DFT results

When NiPt2 (Fm-3m) is calculated with GGA-PBE, the net spin moment is 0.58 μB/atom.
We ran GGA-PBE on CuFeC2O6 (R-3) (-2.25% biaxial strain in the (0001) plane, other dimensions held) and found that its net spin moment is 0.50 μB/atom.